Computed values

According to rev-vdW-DF2, the band of the umbrella of CH3 bonded to O (one mode per cell) at the reacting site after the step O-H* + Hf(MeCp)2Me(OMe) → O-Hf(MeCp)Me(OMe)* + MeCpH on α-cristobalite SiO2(101) with 4.9 single silanols per nm² (1.6 nm² cell) (remark: not checked against measurements; the product may have lower forms) has an out-of-plane IR intensity per cell of 0.5 km/mol.